Calculated properties

DFT (PBE) predicts that GeCSi14 (space group Pm) has a mean separation ⟨d⟩ between carbon and its 4 closest neighbors of 2.064 Å and a mean separation ⟨d⟩ between germanium and its 4 closest neighbors of 2.393 Å. r2SCAN meta-GGA predicts that Si₃C (space group Imm2) has a mean separation ⟨d⟩ between carbon and its 4 closest neighbors of 1.948 Å. r2SCAN meta-GGA gives disilicon carbide (space group C222₁) a mean separation ⟨d⟩ between carbon and its 4 closest neighbors of 1.942 Å. r2SCAN meta-GGA gives silicon carbide (space group Iba2) a mean separation ⟨d⟩ between carbon and its 4 closest neighbors of 1.863 Å.